Simulation summary

Hf2Zr2VMoNi2 in I4mm / PBEsol / bulk modulus 146 GPa
ordered InP0.75As0.25 in P3m1, trigonal, uniaxial strain ε = +2.4% along [0001] / PBEsol / volume 26.4 Å³ per atom